Ir(cyclo[C(CH2)CHCHCHCH]) adspecies on the (100) surface of iridium | rev-vdW-DF2 (remark: an adsorbate's ring lies on the surface, and has nearly left its metal) | Bader charge on the adsorbate (net): -0.18 e | adsorbate-induced work function change, one adsorbate per 1.19 nm²: -1.10 eV | maximum harmonic vibrational wavenumber of the adsorbate: 3105 cm^-1
Si2H6 on Si-precovered (13.7 nm⁻²), Si-terminated NbSi2(10-12), 1.53 nm² cell | rev-vdW-DF2 (remark: the layer has a lower arrangement that the search missed) | Bader charge on the adsorbate (net): -0.04 e | ΔWF on adsorption: -0.05 eV | maximum harmonic vibrational wavenumber of the adsorbate: 2155 cm^-1